{"formula": "Pb8SeSTe6", "sg": "P-1", "xc": "MACE-MPA-0 (machine-learned potential)", "ΔHf [eV per atom]": -0.45}
{"formula": "HfTi₂TaN₄", "sg": "P3m1, No. 156", "xc": "PET-MAD-S 1.6 (machine-learned potential)", "ΔHf [eV per atom]": -1.76}
{"formula": "KTlCl₂", "sg": "Fm3̄m, No. 225", "xc": "DFT (PBEsol)", "ΔHf [eV per atom]": -1.45}
{"formula": "ordered Na₂AgI₂.₅Cl₀.₅", "sg": "C2/m, No. 12", "xc": "MACE-MPA-0 (machine-learned potential)", "ΔHf [eV per atom]": -1.10}
{"formula": "Nb₄VIr₅", "sg": "P4/mmm, No. 123", "xc": "DFT (PBEsol)", "ΔHf [eV per atom]": -0.53}
{"formula": "BaHfS3", "sg": "R-3c", "xc": "hybrid DFT (HSE06)", "ΔHf [eV per atom]": -2.04}
{"formula": "PdNiCuIn₂", "sg": "P3m1, No. 156", "xc": "DFT (LDA)", "remark": "doubtful: it includes the strain energy of another functional's geometry", "ΔHf [eV per atom]": -0.15}
{"formula": "Y₂Rh₂Au", "sg": "P4/mbm, No. 127", "xc": "DFT (r2SCAN)", "ΔHf [eV per atom]": -0.85}
{"formula": "LaY₅As₅P", "sg": "Cm, No. 8", "xc": "PET-MAD-S 1.6 (machine-learned potential)", "ΔHf [eV per atom]": -1.83}
{"formula": "Ga4NP2As", "sg": "Cm", "xc": "r2SCAN+D4", "remark": "doubtful: it includes the strain energy of another functional's geometry", "ΔHf [eV per atom]": -0.40}
{"formula": "SrCuP", "sg": "P6̄m2, No. 187", "xc": "PET-OMat-S (machine-learned potential)", "ΔHf [eV per atom]": -0.81}
{"formula": "ordered Ta₀.₅Nb₀.₅CrB₂", "sg": "Cm, No. 8", "xc": "MACE-MPA-0 (machine-learned potential)", "ΔHf [eV per atom]": -0.58}
{"formula": "Rb2AgTaS4", "sg": "Fddd", "xc": "DFT (r2SCAN)", "ΔHf [eV per atom]": -1.25}
{"formula": "ordered Sn₀.₅Ge₀.₅Se₀.₁₂₅S₀.₁₂₅Te₀.₇₅", "sg": "Cm, No. 8", "xc": "rev-vdW-DF2", "ΔHf [eV per atom]": -0.22}
{"formula": "MgV₂O₂F₈", "sg": "C2/m, No. 12", "xc": "DFT (LDA)", "remark": "doubtful: it includes the strain energy of another functional's geometry", "ΔHf [eV per atom]": -3.15}
{"formula": "ordered Zr₄PtIn₁.₅Ga₁.₅", "sg": "I4/mmm, No. 139", "xc": "r2SCAN+D3(BJ)+SOC", "remark": "doubtful: it includes the strain energy of another functional's geometry", "ΔHf [eV per atom]": -0.62}